Formula; Space group; Case; Theory; Remark; top zone-centre optical mode [cm^-1]
SbSe2S3F; P1; -; PET-MAD-S 1.6+D3(BJ) (machine-learned potential); without LO-TO splitting; 456
BaSr5SSe3Te2; No. 8; -0.8% uniaxial strain along [100]; SevenNet-0 (machine-learned potential); without LO-TO splitting; 180
Sc2NiAs; No. 38; -2% biaxial strain in the (001) plane; PET-OMat-S (machine-learned potential); without LO-TO splitting; 272
Zr3AgAl3Si2; P-62m; -; PBEsol; without LO-TO splitting; 357
NbW3; No. 71; at 4 GPa; HSE06; without LO-TO splitting; 276
K2ThCu2S4; No. 12; at 6 GPa; PBEsol; without LO-TO splitting; 336
TiRhNiCu; No. 47; -; HSEsol; without LO-TO splitting; 276
CdRhNiHg; No. 216; -; r2SCAN; without LO-TO splitting; 186
Al4BSb5; No. 160; -; PET-OMAD-S (machine-learned potential); without LO-TO splitting; 532
HgP2; No. 194; at 4 GPa; r²SCAN+D3(BJ); without LO-TO splitting; 533
CoS; P63/mmc; on the lattice of TaS; PBEsol; without LO-TO splitting; 142
Al2PSb; No. 12; -; HSE06; without LO-TO splitting; 318